| formula | system | method | remark | result |
|---|---|---|---|---|
| aqueous SiF₃-CH(SiH₃)₂ + HF reaction (Si-C cleavage, SiC or SiCO cluster model) | associative attack at 1 molar etchant, with 3 more water molecules included explicitly | PBE0-D3(BJ)/SMD//B3LYP-D4 | this method missed its lab check | overall free-energy barrier ΔG‡ (25 °C, largest climb from the reactants or any earlier minimum) 148.3 kJ/mol; per-bond log10 TST rate (rate in s⁻¹) for 1 M etchant at T = 25 °C -13.2 |
| the aqueous cleavage of the Ge-Ge bond of GeF3-GeH3 (a cluster model of germanium) by HF2⁻ | 3 further explicit waters, etchant at 1 mol/L, associative path | r²SCAN-D4/SMD//B3LYP-D4 | this method missed its lab check; B3LYP-D4 and ωB97M-V disagree, so the saddle may be misplaced; ωB97M-V's barriers for Ge and SiGe are far above those from measured etch rates | overall free-energy barrier ΔG‡ (25 °C, largest climb from the reactants or any earlier minimum) 117.1 kJ/mol; per-bond log10 TST rate (rate in s⁻¹) for 1 M etchant at T = 25 °C -7.7 |
| aqueous cleavage of the Si-N bond of SiCl(OH)2-NHSiH3 (a cluster model of nitride with leftover Cl) by water | in neat water with 3 additional explicit waters, associative route | LC-ωPBE-D3(BJ)/SMD//B3LYP-D4 | this method missed its lab check; ωB97M-V's Si-N barriers are far below those from measured etch rates | overall free-energy barrier ΔG‡ (25 °C, largest climb from the reactants or any earlier minimum) 59.3 kJ/mol; log10 of the per-bond transition state theory rate in s⁻¹ at 25 °C in pure H2O 2.4 |
| the aqueous cleavage of the B-F bond of [B(OH)3-F]⁻ by water (helped by HF) | 3 further explicit waters, etchant at 1 mol/L, a second alternative to the lowest path found, dissociative path | r²SCAN-D4/SMD//B3LYP-D4 | this method missed its lab check | overall free-energy barrier ΔG‡ (25 °C, largest climb from the reactants or any earlier minimum) 36.1 kJ/mol |
| the aqueous cleavage of the Si-O bond of Si(OSiH3)2(CH3)-OSiH3 (a cluster model of a low-k organosilicate) by H2PO4⁻ | 3 further explicit waters, etchant at 1 mol/L, associative path | PBE0-D3(BJ)/SMD//B3LYP-D4 | this method missed its lab check | overall free-energy barrier ΔG‡ (25 °C, largest climb from the reactants or any earlier minimum) 74.7 kJ/mol; per-bond log10 TST rate (rate in s⁻¹) for 1 M etchant at T = 25 °C -0.3 |
| aqueous oxidation of the Si-Si bond of Si(SiH3)(NH2)(OH)-SiH3 (a cluster model of silicon with nitrogen) by HO2⁻ | stepwise oxidation mechanism, 3 additional explicit waters, etchant concentration 1 mol/L | PBE0-D3(BJ)/SMD//B3LYP-D4 | this method missed its lab check | overall free-energy barrier ΔG‡ (25 °C, largest climb from the reactants or any earlier minimum) 35.7 kJ/mol; per-bond log10 TST rate (rate in s⁻¹) for 1 M etchant at T = 25 °C 6.5 |
| aqueous-phase HF₂⁻ attack cleaving the Si–O linkage of a SiF₃-OAs(OH)₂ cluster representing arsenic-doped oxide | 3 additional explicit water molecules, 1 M etchant, associative pathway, not the lowest path found | ωB97M-V/C-PCM//B3LYP-D4 | this method missed its lab check | overall free-energy barrier ΔG‡ (25 °C, largest climb from the reactants or any earlier minimum) 32.5 kJ/mol |
| aqueous cleavage of the Sn-O bond of Sn(OH)3-OZn(OH)(H2O)2 (a cluster model of an oxide of In, Ga, Zn or Sn, such as IGZO or ITO) by HCl | etchant conc. 1 M, its parts pre-associated, 3 added explicit waters, alternate to the lowest path located, metal takes up the entering group first | ωB97M-V/SMD//B3LYP-D4 | this method missed its lab check; the metal has fewer neighbors than in many solids, so may react far more easily than its film; the metal may hold too few waters; ωB97M-V's barriers on metals are below measured ones; forms with a further bridge, which can be much lower, were left out | overall free-energy barrier ΔG‡ (25 °C, largest climb from the reactants or any earlier minimum) 63.8 kJ/mol |
| cleavage of the Ga–O bond by H₃PO₄ in water for the Ga(OH)F(H₂O)-OGa(OH)₂(H₂O) cluster model of Ga₂O₃ | 3 extra explicit H2O, [etchant] = 1 M, incoming ligand coordinates to the metal first | ωB97M-V/C-PCM//B3LYP-D4 | this method missed its lab check; the metal has fewer neighbors than in many solids, so may react far more easily than its film; the metal may hold too few waters; ωB97M-V's barriers on metals are below measured ones; forms with a further bridge, which can be much lower, were left out | overall free-energy barrier ΔG‡ (25 °C, largest climb from the reactants or any earlier minimum) 55.9 kJ/mol; per-bond log10 TST rate (rate in s⁻¹) for 1 M etchant at T = 25 °C 3.0 |
| aqueous-phase silicon–nitrogen bond hydrolysis assisted by H₂SO₄ in silicon nitride modeled as the Si(OH)₃-NHSiH₃ cluster | reactants plus 3 explicit H2O, preformed etchant complex conc. 1 M, associative mechanism | LC-ωPBE-D3(BJ)/SMD//B3LYP-D4 | this method missed its lab check; ωB97M-V's Si-N barriers are far below those from measured etch rates | overall free-energy barrier ΔG‡ (25 °C, largest climb from the reactants or any earlier minimum) 28.3 kJ/mol; log10 of the Eyring rate constant per bond (s⁻¹) at 25 °C and 1 M preassociated etchant 7.8 |
| aqueous cleavage of the Si-H bond of Si(SiH3)(PH2)(OH)-H (a cluster model of silicon with phosphorus) by OH⁻ | 3 additional explicit water molecules, 1 M etchant, associative pathway, not the lowest path found | ωB97M-V/SMD//B3LYP-D4 | this method missed its lab check | overall free-energy barrier ΔG‡ (25 °C, largest climb from the reactants or any earlier minimum) 59.5 kJ/mol |
| cleavage of the Ga–O bond by H₃PO₄ in water for the Ga(OH)₂(H₂O)-OGa(OH)₂(H₂O) cluster model of Ga₂O₃ | alternative path (not the lowest found) with the incoming ligand adding to the metal first, 3 extra explicit waters, 1 M etchant | r²SCAN-D4/SMD//B3LYP-D4 | this method missed its lab check; the metal has fewer neighbors than in many solids, so may react far more easily than its film; the metal may hold too few waters; ωB97M-V's barriers on metals are below measured ones; forms with a further bridge, which can be much lower, were left out | overall free-energy barrier ΔG‡ (25 °C, largest climb from the reactants or any earlier minimum) 30.2 kJ/mol |
| the aqueous cleavage of the Si-Si bond of Si(SiH3)(SnH3)(OH)-SiH3 (a cluster model of SiGeSn) by HF2⁻ | 3 further explicit waters, etchant at 1 mol/L, associative path | ωB97M-V/C-PCM//B3LYP-D4 | this method missed its lab check; B3LYP-D4 and ωB97M-V disagree, so the saddle may be misplaced | overall free-energy barrier ΔG‡ (25 °C, largest climb from the reactants or any earlier minimum) 96.6 kJ/mol; per-bond log10 TST rate (rate in s⁻¹) for 1 M etchant at T = 25 °C -4.1 |
| cleavage of the Si–Ge bond by HF in water for the SiH(GeH₃)(OH)-GeH₃ cluster model of SiGe | associative attack at 1 molar etchant, with 3 more water molecules included explicitly | r²SCAN-D4/SMD//B3LYP-D4 | this method missed its lab check; ωB97M-V's barriers for Ge and SiGe are far above those from measured etch rates | overall free-energy barrier ΔG‡ (25 °C, largest climb from the reactants or any earlier minimum) 66.6 kJ/mol; per-bond log10 TST rate (rate in s⁻¹) for 1 M etchant at T = 25 °C 1.1 |
| HF-induced Si–N scission of Si(OSiH₃)(NH₂)₂-NHSiH₃ (SiON cluster model) in water | associative attack at 1 molar etchant, with 3 more water molecules included explicitly | ωB97M-V/C-PCM//B3LYP-D4 | this method missed its lab check; probably overstates the barrier, as another protonated group would leave first; ωB97M-V's Si-N barriers are far below those from measured etch rates | overall free-energy barrier ΔG‡ (25 °C, largest climb from the reactants or any earlier minimum) 66.1 kJ/mol; per-bond log10 TST rate (rate in s⁻¹) for 1 M etchant at T = 25 °C 1.2 |
| reaction of Si(OH)₃-SiH₃ with H₂O₂/HF in water (Si-Si bond oxidation, silicon cluster model) | 3 further explicit waters, etchant at 1 mol/L, its parts already together, an alternative to the lowest path found, multistep oxidation | ωB97M-V/C-PCM//B3LYP-D4 | this method missed its lab check | overall free-energy barrier ΔG‡ (25 °C, largest climb from the reactants or any earlier minimum) 104.1 kJ/mol |
| oxidation of the Si-Si bond in the silicon cluster model Si(SiH₃)₂(OH)-SiH₃ by H₂O₂ in aqueous solution | 1 further explicit water, etchant at 1 mol/L, an alternative to the lowest path found, one-step oxidation | LC-ωPBE-D3(BJ)/SMD//B3LYP-D4 | this method missed its lab check | overall free-energy barrier ΔG‡ (25 °C, largest climb from the reactants or any earlier minimum) 164.7 kJ/mol |
| the aqueous cleavage of the In-O bond of [In(OH)3-OSi(OH)3]⁻ (a cluster model of a silicate of In) by F⁻ | 3 further explicit waters, etchant at 1 mol/L, a path on which the metal first binds the new group | ωB97M-V/SMD//B3LYP-D4 | this method missed its lab check; continuum solvation is poor at so high a charge; the metal has fewer neighbors than in many solids, so may react far more easily than its film; the metal may hold too few waters; ωB97M-V's barriers on metals are below measured ones; forms with a further bridge, which can be much lower, were left out | overall free-energy barrier ΔG‡ (25 °C, largest climb from the reactants or any earlier minimum) 41.1 kJ/mol; per-bond log10 TST rate (rate in s⁻¹) for 1 M etchant at T = 25 °C 5.6 |
| acid hydrolysis of the Si-N bond in the silicon oxynitride cluster model Si(NHSiH₃)(OSiH₃)(OH)-NHSiH₃ by aqueous H₃O⁺ | 3 additional explicit water molecules, 1 M etchant, associative pathway, not the lowest path found | ωB97M-V/SMD//B3LYP-D4 | this method missed its lab check; ωB97M-V's Si-N barriers are far below those from measured etch rates | overall free-energy barrier ΔG‡ (25 °C, largest climb from the reactants or any earlier minimum) 52.6 kJ/mol |
| the aqueous cleavage of the Zr-N bond of Zr(OH)3-NH2 (a cluster model of the oxidised surface of a nitride of Zr) by HF with H3O⁺ | 3 further explicit waters, etchant at 1 mol/L, its parts already together, a path on which the metal first binds the new group | LC-ωPBE-D3(BJ)/SMD//B3LYP-D4 | this method missed its lab check; the metal has fewer neighbors than in many solids, so may react far more easily than its film; the metal may hold too few waters; ωB97M-V's barriers on metals are below measured ones | overall free-energy barrier ΔG‡ (25 °C, largest climb from the reactants or any earlier minimum) 48.4 kJ/mol; log10 of the Eyring rate constant per bond (s⁻¹) at 25 °C and 1 M preassociated etchant 4.3 |
| oxidation of the Si–Ge bond in the SiGe cluster model SiH₂F-GeH₃ by H₂O₂ in aqueous solution | stepwise oxidation mechanism, 3 additional explicit waters, etchant concentration 1 mol/L | ωB97M-V/SMD//B3LYP-D4 | this method missed its lab check; ωB97M-V's barriers for Ge and SiGe are far above those from measured etch rates | overall free-energy barrier ΔG‡ (25 °C, largest climb from the reactants or any earlier minimum) 85.7 kJ/mol; per-bond log10 TST rate (rate in s⁻¹) for 1 M etchant at T = 25 °C -2.2; Eyring log(k2/M⁻¹ s⁻¹) per bond at 25 °C and infinite dilution -2.2 |
| aqueous cleavage of the Zn-O bond of Zn(OH)(H2O)2-OGa(OH)2(H2O) (a cluster model of an oxide of In, Ga, Zn or Sn, such as IGZO or ITO) by F⁻ | 3 extra explicit H2O, [etchant] = 1 M, incoming ligand coordinates to the metal first | ωB97M-V/SMD//B3LYP-D4 | this method missed its lab check; the metal has fewer neighbors than in many solids, so may react far more easily than its film; the metal may hold too few waters; ωB97M-V's barriers on metals are below measured ones; forms with a further bridge, which can be much lower, were left out | overall free-energy barrier ΔG‡ (25 °C, largest climb from the reactants or any earlier minimum) 29.5 kJ/mol; per-bond log10 TST rate (rate in s⁻¹) for 1 M etchant at T = 25 °C 7.6 |
| Si-N bond breaking in silicon nitride (modeled by the cluster Si(NH₂)₃-NH₂) by an aqueous HF/HOAc etchant | reactants plus 3 explicit H2O, preformed etchant complex conc. 1 M, associative mechanism | ωB97M-V/SMD//B3LYP-D4 | this method missed its lab check; ωB97M-V's Si-N barriers are far below those from measured etch rates | ΔG‡(25 °C, largest rise from reactants or any earlier minimum, incl. off-path) 39.4 kJ/mol; log10 of the Eyring rate constant per bond (s⁻¹) at 25 °C and 1 M preassociated etchant 5.9 |
| H₂F₃⁻-induced splitting of Si(OSiH₃)₂F-OSiH₃ (SiO₂ model cluster) at its Si–O bond under aqueous conditions | associative attack at 1 molar etchant, with 3 more water molecules included explicitly | ωB97M-V/SMD//B3LYP-D4 | this method missed its lab check | overall free-energy barrier ΔG‡ (25 °C, largest climb from the reactants or any earlier minimum) 45.2 kJ/mol; per-bond log10 TST rate (rate in s⁻¹) for 1 M etchant at T = 25 °C 4.9; Eyring log(k2/M⁻¹ s⁻¹) per bond at 25 °C and infinite dilution 4.9 |
| HF-induced Si–O scission of Si(OSiH₃)₂(NH₂)-OSiH₃ (SiON cluster model) in water | associative attack at 1 molar etchant, with 3 more water molecules included explicitly | ωB97M-V/C-PCM//B3LYP-D4 | this method missed its lab check; probably overstates the barrier, as another protonated group would leave first | overall free-energy barrier ΔG‡ (25 °C, largest climb from the reactants or any earlier minimum) 39.4 kJ/mol; per-bond log10 TST rate (rate in s⁻¹) for 1 M etchant at T = 25 °C 5.9 |
| the aqueous cleavage of the Si-H bond of Si(SiH3)3-H (a cluster model of silicon) by HF2⁻ with NH4⁺ | 3 further explicit waters, etchant at 1 mol/L, its parts already together, associative path | ωB97M-V/C-PCM//B3LYP-D4 | this method missed its lab check | overall free-energy barrier ΔG‡ (25 °C, largest climb from the reactants or any earlier minimum) 94.4 kJ/mol; log10 of the Eyring rate constant per bond (s⁻¹) at 25 °C and 1 M preassociated etchant -3.7 |
| reaction of SiH(SiH₃)₂-SiH₃ with H₂O₂/NH₃ in water (Si-Si bond oxidation, silicon cluster model) | 3 extra explicit H2O, preassociated etchant at 1 mol/L, multistep oxidation | PBE0-D3(BJ)/SMD//B3LYP-D4 | this method missed its lab check | overall free-energy barrier ΔG‡ (25 °C, largest climb from the reactants or any earlier minimum) 77.0 kJ/mol; log10 of the Eyring rate constant per bond (s⁻¹) at 25 °C and 1 M preassociated etchant -0.7 |
| water-induced Si–Si bond scission in the SiH₂(OH)-SiH₂SiH₃ cluster model of silicon in aqueous solution | 3 additional explicit water molecules, pure water, direct pathway without an adduct | r²SCAN-D4/SMD//B3LYP-D4 | this method missed its lab check | overall free-energy barrier ΔG‡ (25 °C, largest climb from the reactants or any earlier minimum) 89.2 kJ/mol; log10 of the per-bond transition state theory rate in s⁻¹ at 25 °C in pure H2O -2.8 |
| HF-induced Si–N scission of Si(NHSiH₃)(OSiH₃)(OH)-NHSiH₃ (SiON cluster model) in water | 3 additional explicit water molecules, 1 M etchant, associative pathway, not the lowest path found | PBE0-D3(BJ)/SMD//B3LYP-D4 | this method missed its lab check; ωB97M-V's Si-N barriers are far below those from measured etch rates | overall free-energy barrier ΔG‡ (25 °C, largest climb from the reactants or any earlier minimum) 55.6 kJ/mol |
| Si(CH₃)(OH)₂–OSi(OH)₃ + H₃PO₄ (aqueous Si–O cleavage, low-k organosilicate cluster model) | associative attack at 1 molar etchant, with 3 more water molecules included explicitly | ωB97M-V/SMD//B3LYP-D4 | this method missed its lab check | overall free-energy barrier ΔG‡ (25 °C, largest climb from the reactants or any earlier minimum) 85.0 kJ/mol; per-bond log10 TST rate (rate in s⁻¹) for 1 M etchant at T = 25 °C -2.1; Eyring log(k2/M⁻¹ s⁻¹) per bond at 25 °C and infinite dilution -2.1 |
| aqueous reaction between the HF₂⁻ anion and Si(OH)₃-CH₂CH₂SiH₃ (a cluster analogue of SiC or SiCO) that breaks the Si–C linkage | microsolvated by 3 additional H2O, c(etchant) = 1 mol/L, direct path without an adduct | ωB97M-V/SMD//B3LYP-D4 | this method missed its lab check | overall free-energy barrier ΔG‡ (25 °C, largest climb from the reactants or any earlier minimum) 157.8 kJ/mol; per-bond log10 TST rate (rate in s⁻¹) for 1 M etchant at T = 25 °C -14.8; Eyring log(k2/M⁻¹ s⁻¹) per bond at 25 °C and infinite dilution -14.8 |
| aqueous cleavage of the Ti-N bond of Ti(OH)3-NHTi(OH)3 (a cluster model of the oxidised surface of a nitride of Ti) by acetic acid | 3 extra explicit H2O, [etchant] = 1 M, incoming ligand coordinates to the metal first | ωB97M-V/SMD//B3LYP-D4 | this method missed its lab check; a lower path may exist; the metal has fewer neighbors than in many solids, so may react far more easily than its film; the metal may hold too few waters; ωB97M-V's barriers on metals are below measured ones; forms with a further bridge, which can be much lower, were left out | overall free-energy barrier ΔG‡ (25 °C, largest climb from the reactants or any earlier minimum) 18.5 kJ/mol; per-bond log10 TST rate (rate in s⁻¹) for 1 M etchant at T = 25 °C 9.6 |